{"compound": "CsTaAsPO8", "space_group": "Cm, #8", "method": "SevenNet-l3i5 (machine-learned potential)", "max. Γ phonon freq. (computed cell) [cm⁻¹]": 1169}
{"compound": "BaSrZr2O6", "space_group": "Imm2, #44", "method": "MACE-MPA-0 (machine-learned potential)", "max. Γ phonon freq. (computed cell) [cm⁻¹]": 740.9, "energy relative to the composition-weighted average of SrZrO3 and BaZrO3 in their Imma forms [meV/atom]": 9.136}
{"compound": "SnGe3SSe3", "space_group": "Pm", "method": "SevenNet-l3i5 (machine-learned potential)", "max. Γ phonon freq. (computed cell) [cm⁻¹]": 202.4}
{"compound": "Ba3CaPd2O6", "space_group": "C2, #5", "method": "MACE-MPA-0 (machine-learned potential)", "max. Γ phonon freq. (computed cell) [cm⁻¹]": 473.8, "energy relative to the composition-weighted average of Ba2PdO3 and Ca2PdO3 in their Immm forms [meV/atom]": 33.06}
{"compound": "VH4O2I2", "space_group": "C2/m, #12", "method": "PBEsol", "max. Γ phonon freq. (computed cell) [cm⁻¹]": 3408, "maximum atom-resolved spin moment [μB]": 2.598}
{"compound": "H2Al2TeSeO10", "space_group": "C2", "method": "PBEsol", "max. Γ phonon freq. (computed cell) [cm⁻¹]": 3593}
{"compound": "Pb6Se3STe2", "space_group": "C2, #5", "method": "PET-OMAD-S (machine-learned potential)", "max. Γ phonon freq. (computed cell) [cm⁻¹]": 157.5, "energy relative to the composition-weighted average of Pb3S2Te and Pb3Se2Te in their Immm forms [meV/atom]": 0.688}
{"compound": "NaLi3Ca4Tl4Sn4", "space_group": "P-43m, #215", "method": "PBEsol", "max. Γ phonon freq. (computed cell) [cm⁻¹]": 237.2, "energy relative to the composition-weighted average of NaCaTlSn and LiCaTlSn in their F-43m forms [meV/atom]": 1.704}
{"compound": "Sn3SiO8", "space_group": "P3m1", "method": "MACE-MPA-0 (machine-learned potential)", "max. Γ phonon freq. (computed cell) [cm⁻¹]": 1004}
{"compound": "Zr8PdPt7Sn2Ge2Si4", "space_group": "Cm, #8", "method": "PET-MAD-S 1.6 (machine-learned potential)", "max. Γ phonon freq. (computed cell) [cm⁻¹]": 295.8, "energy relative to the composition-weighted average of Zr4Pt4SnGeSi2 and Zr4Pd4SnGeSi2 in their Pm forms [meV/atom]": 4.939}
{"compound": "Sn2Pb2HgSe5", "space_group": "Cm", "method": "MACE-MPA-0 (machine-learned potential)", "max. Γ phonon freq. (computed cell) [cm⁻¹]": 140.1}
{"compound": "Ti3Cu2AgAl9", "space_group": "R3, #146", "method": "MACE-MPA-0 (machine-learned potential)", "max. Γ phonon freq. (computed cell) [cm⁻¹]": 356.4, "energy relative to the composition-weighted average of TiCuAl3 and TiAgAl3 in their P3m1 forms [meV/atom]": 4.397}
{"compound": "Sr2PdAu5Ga2", "space_group": "P4mm, #99", "method": "MACE-MPA-0 (machine-learned potential)", "max. Γ phonon freq. (computed cell) [cm⁻¹]": 212.7}
{"compound": "U2SO3Cl4", "space_group": "R3m", "method": "rVV10", "max. Γ phonon freq. (computed cell) [cm⁻¹]": 939.8}
{"compound": "La7YHf6", "space_group": "Amm2, #38", "method": "PET-OMAD-S (machine-learned potential)", "max. Γ phonon freq. (computed cell) [cm⁻¹]": 128.7, "energy relative to the composition-weighted average of Y4Hf3 and La4Hf3 in their I4/mmm forms [meV/atom]": 8.604}
{"compound": "Ba2Ru2AsP", "space_group": "Imma, #74", "method": "PET-OMat-S (machine-learned potential)", "max. Γ phonon freq. (computed cell) [cm⁻¹]": 362.8, "energy relative to the composition-weighted average of BaRuP and BaRuAs in their P4/nmm forms [meV/atom]": 3.287}
{"compound": "Li2PbGeS2Se2", "space_group": "P2, #3", "method": "PET-OMat-S (machine-learned potential)", "max. Γ phonon freq. (computed cell) [cm⁻¹]": 374.6}
{"compound": "Ag3AuSn4Sb4", "space_group": "P-43m", "method": "HSE06", "max. Γ phonon freq. (computed cell) [cm⁻¹]": 115.6, "energy relative to the composition-weighted average of AgSnSb and AuSnSb in their F-43m forms [meV/atom]": -1.02}
{"compound": "ZnCPN", "space_group": "Fdd2, #43", "method": "PET-OMAD-S (machine-learned potential)", "max. Γ phonon freq. (computed cell) [cm⁻¹]": 1909}
{"compound": "BaZnS2", "space_group": "P42/m", "method": "PBEsol", "max. Γ phonon freq. (computed cell) [cm⁻¹]": 315.8}
{"compound": "Zr4CoIrPt2Cu4Al4", "space_group": "I-42m, #121", "method": "SevenNet-0 (machine-learned potential)", "max. Γ phonon freq. (computed cell) [cm⁻¹]": 280.2, "energy relative to the composition-weighted average of Zr2IrPtCu2Al2 and Zr2CoPtCu2Al2 in their P-4m2 forms [meV/atom]": -3.609}
{"compound": "V4CuNi3", "space_group": "Fmm2, #42", "method": "SevenNet-l3i5 (machine-learned potential)", "max. Γ phonon freq. (computed cell) [cm⁻¹]": 307.9, "energy relative to the composition-weighted average of VNi and VCu in their Pmma forms [meV/atom]": 25.65}
{"compound": "Pb6STe4Se", "space_group": "Cm, #8", "method": "MACE-MPA-0 (machine-learned potential)", "max. Γ phonon freq. (computed cell) [cm⁻¹]": 182.4, "energy relative to the composition-weighted average of Pb6STe5 and Pb6SSe5 in their C2/m forms [meV/atom]": 2.222}
{"compound": "Ag3Hg2In3Te2Se6", "space_group": "P1", "method": "PET-MAD-S 1.6 (machine-learned potential)", "max. Γ phonon freq. (computed cell) [cm⁻¹]": 204.9, "energy relative to the composition-weighted average of Ag3Hg2In3Te8 and Ag3Hg2In3Se8 in their P-4 forms [meV/atom]": 5.641}